scalar-relativistic LDA run on helium–osmium neutral-atom pair in isolation, lowest electronic state found, spin-unrestricted (remark: unlike r2SCAN's) finished: excess of α over β electrons at an interatomic distance of 0.8 Å = 2, excess of α over β electrons at an interatomic distance of 0.9 Å = 2, excess of α over β electrons at an interatomic distance of 1 Å = 2, excess of α over β electrons at an interatomic distance of 1.1 Å = 2, excess of α over β electrons at an interatomic distance of 1.2 Å = 2
ωB97M-V//ωB97X-D3(BJ) run on gas-phase dissociation SiMe(CF3)⁺ → Si(CF3)⁺ (rearranged) + CH3 (remark: not checked against measurements) finished: D(0 K) = 0.85 eV
HSE06 run on zinc-blende GaP in F-43m, S on P's site, charge +1 finished: S–Ga distance to the 4 nearest Ga neighbors = 2.45 Å, stretching force constant between sulfur and each of its 4 nearest gallium atoms = 2.7 eV/Å²
RPBE run on Ag at the coincidence interface of Cu(111) with bcc Ta(110), one solute atom per 0.78 nm², matched at 14:10 surface cells, rotated by 10.2°, Ta strained by 3.1% and -2.7% (remark: the same calculation in r2SCAN missed its lab check; an idealized interface, with no sites tried inside the Ta; the conductor would break within itself first) finished: free-surface minus interface segregation energy per solute atom (Rice-Wang, negative = embrittling), with the solute on the Cu fracture surface = -0.28 eV